r²SCAN run on Ru [P63/mmc], free-standing 0.7 nm thick (10-10) film, 6 atomic layers, both faces Ru-terminated and cut 0.78 Å above the next layer, with 8.7 N atoms/nm² adsorbed in an ordered layer on the top face, 300 K, current along [1-210] (remark: not checked against measurements; magnetic here, unlike the bulk, perhaps spuriously; functionals differ widely on its moments) finished: ballistic conductance per width (Fermi level shifted by -0.2 eV) = 10.5 G₀/nm, ballistic conductance per width (Fermi level shifted by -0.1 eV) = 11.0 G₀/nm, ballistic conductance per width (Fermi level shifted by +0.1 eV) = 11.4 G₀/nm, ballistic conductance per width (Fermi level shifted by +0.2 eV) = 11.6 G₀/nm